Simulation summary

In the lab, Ga (Cmce) shows a = 4.52 Å (A11, 293 K, on the paper's own axes). Ga-I was studied in DFT-PBEsol (remark: doubtful: the k-mesh, or the interpolation on it, may be too coarse), where its lattice constant a equals 4.502 Å, its unit-cell edge length b equals 7.638 Å and its lattice parameter c equals 4.515 Å.